Simulation summary

TaAgCo2 in P4/mmm
functional: DFT (PBE)
remark: doubtful
density of states within about 0.2 eV of the Fermi level: 0.176 states/eV per atom

GaAl2 in I4/mmm
functional: PBE+D3(BJ)
remark: doubtful
density of states within about 0.2 eV of the Fermi level: 0.359 states/eV per atom

rock-salt ScAs
functional: BLYP
density of states within about 0.2 eV of the Fermi level: 0.127 states/eV per atom
shear modulus (Hill average): 51.30 GPa
Young's modulus (Hill average): 126.3 GPa
elastic constant C11: 166.4 GPa
elastic constant C12: 34.27 GPa
elastic constant C44: 43.29 GPa

W3Mo2N5 in P-6m2
functional: DFT (PBEsol)
density of states within about 0.2 eV of the Fermi level: 0.550 states/eV per atom

RuCoNiSi6 in P3m1, +1.5% (0001) biaxial strain
functional: DFT (PBE)
density of states within about 0.2 eV of the Fermi level: 0.336 states/eV per atom

HfVRe in Imma, +4.5% shear strain between [001] and [100]
functional: DFT (PBE)
density of states within about 0.2 eV of the Fermi level: 0.506 states/eV per atom

In3NAs2 in P3m1
functional: WC
density of states within about 0.2 eV of the Fermi level: 0.133 states/eV per atom

TiTaAl2 in Pmmm
functional: DFT (PBE)
density of states within about 0.2 eV of the Fermi level: 0.611 states/eV per atom
mean Fermi velocity: 4.224 10⁵ m/s

ZrPt3Si4 in Pm, +1.5% (001) biaxial strain
functional: WC
density of states within about 0.2 eV of the Fermi level: 0.506 states/eV per atom

Ti2PtS2Se4 in P3m1
functional: DFT-LDA
density of states within about 0.2 eV of the Fermi level: 0.256 states/eV per atom

Hf2S in P63/mmc, -0.75% (11-20) biaxial strain
functional: DFT (PBE)
density of states within about 0.2 eV of the Fermi level: 0.383 states/eV per atom
energy relative to the unstrained cell: 1.702 meV/atom
mean in-plane stress, positive in tension: -1.874 GPa

fluorite-type ScH2 in Fm-3m, +2% biaxial strain in the (001) plane
functional: DFT-LDA
density of states within about 0.2 eV of the Fermi level: 0.254 states/eV per atom
mean Fermi velocity: 5.300 10⁵ m/s

Cu6AlBi in Pmm2
functional: DFT (PBE)
density of states within about 0.2 eV of the Fermi level: 0.299 states/eV per atom

Mo3Mn3Pt2 in P-6m2, +2.4% uniaxial deformation along [1-100], cell otherwise fixed
functional: DFT (PBEsol)
density of states within about 0.2 eV of the Fermi level: 0.982 states/eV per atom
energy relative to the unstrained cell: 9.156 meV/atom
uniaxial stress, positive in tension: 8.819 GPa

CdIn2SnO6 in P-6m2
functional: DFT-LDA
density of states within about 0.2 eV of the Fermi level: 0.099 states/eV per atom

CoCu2 in I4/mmm, +1% (110) biaxial strain
functional: DFT (PBEsol)
density of states within about 0.2 eV of the Fermi level: 0.805 states/eV per atom
mean Fermi velocity: 3.600 10⁵ m/s
spin polarisation near the Fermi level: -60.94 %
largest spin moment on one atom: 1.603 μB
energy relative to the unstrained cell: 0.670 meV/atom
mean in-plane stress, positive in tension: 1.244 GPa